DFT results

compound & case & theory & remark & nuclear quadrupole coupling constant C_Q of ¹⁷O [MHz] \\
\hline
amorphous InGaZnO4 (cooled at 270 K/ps) & O atom (bonded to 4 Zn; 3.91 Å from the defect) at interstitial H (charge +1; as a hydroxyl; nearest metals Zn at 2.4 Å, In at 2.6 Å, Ga at 2.6 Å, In at 2.8 Å and In at 2.9 Å) & HSE06 on r2SCAN geometries & such values missed their lab check; a learned potential made the glass & 2.57 \\